Simulation summary

DFT-r2SCAN gives an O atom (bonded to 1 In and 2 Zn; 3.91 Å from the defect) at an O vacancy (charge +2; the missing O was bonded to 2 In and 2 Zn; nearest metals Zn at 2.3 Å, In at 2.5 Å, Zn at 2.6 Å, In at 3.1 Å and In at 3.3 Å) in amorphous phase of In-Ga-Zn-O with 4:2:3 cation stoichiometry (remark: such values missed their lab check; a learned potential made the glass) an oxygen-17 quadrupolar coupling C_Q of 4.93 MHz and a quadrupolar asymmetry parameter ηQ of 0.35.

DFT-r2SCAN predicts that low-density amorphous InGaZnO₄ (mass density 5.24 g/cm³) containing an H_i defect (charge state q = +1, hydroxyl with r(O–In) = 2.14, 2.16 Å, r(O–Zn) = 2.26 Å and r(H···O) = 1.83 Å to the next O) (remark: a learned potential made the glass; this method's wavenumbers just missed their lab check) has a ν_O-H (harmonic) of 3378 cm-1, an O–H bond length of 0.984 Å and a net atomic charge of H from Bader analysis of 0.62 e.

r2SCAN molecular dynamics predicts that one impact of a neutral 25 eV Ar atom on Cl-Si(100)(2×1) with one Si-Cl bond on each dimer atom (incident along the normal, on a line that passes 1.91 Å from Si 1.2 Å below the top and 0.14 Å from Si 2.5 Å below the top, slab at 0 K, depths below the host's highest atom, negative above it) (remark: one trajectory, not a mean) has a distance from the projectile to the nearest atom at 1.2 fs of 3.69 Å, a distance from the projectile to the nearest atom at 7.1 fs of 3.26 Å, a distance from the projectile to the nearest atom at 13 fs of 2.91 Å, a distance from the projectile to the nearest atom at 19 fs of 2.69 Å, a distance from the projectile to the nearest atom at 25.1 fs of 2.64 Å and a distance from the projectile to the nearest atom at 31.2 fs of 2.76 Å.

B2GP-PLYP-D3(BJ)//ωB97X-D3(BJ) gives the Br⁻ + SiF₂Cl⁺ ion-pair channel of gas-phase SiF₂ClBr under electron impact (remark: not checked against measurements) a thermochemical onset at 0 K of 9.39 eV.